DFT results

At the r2SCAN-D4/SMD//B3LYP-D4 level, the breaking of the Ge-Si bond in a cluster model of SiGe, GeH3-SiH3, by HF with H3O⁺ participation in the aqueous phase (3 further explicit waters, etchant at 1 mol/L, its parts already together, direct path with no adduct) (remark: this method missed its lab check) shows a complexation free energy at 25 °C (reactant complex minus separated reactants) of 31.8 kJ mol⁻¹, a free energy of activation for Ge–F bond formation with Ge–Si bond cleavage and 3 hydrogen transfers at 25 °C, measured from the isolated reactants of 182.5 kJ mol⁻¹ and a ΔG(separated reactants → product complex) at 25 °C of 16.5 kJ mol⁻¹. According to HISS, a Ga dangling bond (backed by three N) with added SH near the interface of Al2SiO5 on GaN(0001) (0.8 Å into the GaN from interface 1, the Ga face, (0001), of GaN against Al2SiO5) (remark: one site in one model; the site was built around H, so may be tight; a lower structure may be missing; the passivant also bonds to other atoms; includes a wider rearrangement of the stack; its depth differs with its charge; not checked against measurements) has a binding energy (positive if bound) relative to a free SH radical, Fermi level at the VBM of GaN of 2.31 eV and an Eb (>0 bound, free SH radical reference) at midgap EF of GaN of 0.29 eV. According to PBEsol on r2SCAN+rVV10 geometries, a free-standing ZrO2 slab (parent phase: monoclinic P21/c, orientation: (111), cation layers: 6) (bare, doped with 1 Ti for Zr per 49 Å² cell, dopants in the outermost cation layer) (remark: the same calculation in r2SCAN+rVV10 missed its lab check) has a Ti segregation energy relative to the film centre (negative if favourable) of -0.333 eV per Ti. At the optB86b-vdW on r2SCAN geometries level, Li migration by the vacancy mechanism in Zr (P63/mmc) (on Zr's site, paired with a vacancy of Zr) (remark: not checked against measurements) shows a migration barrier within the (001) plane of 0.53 eV, an Em (3D), upper bound of 0.68 eV, an E_saddle,max (solute hops) − E_min (solute–vacancy pair) of 0.53 eV and a solute–vacancy binding energy (positive = attractive) of 0.05 eV.